According to HSE06, an O vacancy with added H near the interface of amorphous HfO2 on amorphous InGaZn4O7 (0.6 Å into the amorphous InGaZn4O7 from interface 1) (remark: one site in one model; the defect moves or rebonds away from this site; a lower state of another sort isn't counted; a lower structure may be missing; the passivant doesn't stay bonded at the defect; a nearby site is lower; includes a wider rearrangement of the stack; its depth differs with its charge; not checked against measurements) has a hydrogen binding energy with respect to interstitial H 5.8 Å into amorphous InGaZn₄O₇ (positive = bound), Fermi level at the valence-band maximum of amorphous InGaZn₄O₇ of 1.18 eV and an E_b (positive if bound) vs. interstitial H 5.8 Å into amorphous InGaZn₄O₇, E_F at the conduction band minimum of amorphous InGaZn₄O₇ of 1.18 eV.